First-principles data

Compound & Case & Method & Remark & Result \\
\hline
InGaZnO$_{4}$ (amorphous, 6.9 surface OH per nm²) & surface Ga atom (bonded to 4 O, and to N of the adsorbate; 0.7 Å below the adsorbate-free surface's top heavy atom) beside reacted ZrCp(NMe2)3 (turned into C11H24N3Zr (with H from the slab, on Ga and O)), adsorption density 0.86 nm⁻² & r²SCAN+rVV10 & one small patch, and a learned potential made the glass; the surface is metastable, as it has a lower form; other products may be lower & minimum Ga–O bond length 1.86 angstrom; d$_{max}$(Ga–O) 2.03 angstrom; d(Ga–N_ads) 2.03 angstrom \\
a-SiO$_{2}$ with an OH site density of 4.1 sites/nm² & reaction O-H* + Ru(acac)3 → O-Ru(acac)2* + Hacac (Ru(acac)3 = tris(acetylacetonato)ruthenium) at a full inhibitor layer of (dimethylamino)trimethylsilane (bound by SiMe3(NMe2) + H* → SiC3H9* + C2H7N; 2.8 per nm²), less one molecule per cell,, 1.45 nm² periodic slab, gas held at 10 Pa & transition-state theory on optB88-vdW//r²SCAN+rVV10 & not checked against measurements; from a constrained structure, not a true saddle; one patch of a glass that a learned potential made; the slab has a lower form; the top may be a constrained point on the way into the layer; with estimated vibrations & log10 of the backward rate constant (s⁻¹) at 250 °C 3.8; log10 of the reactive sticking probability at 250 °C -16.1 \\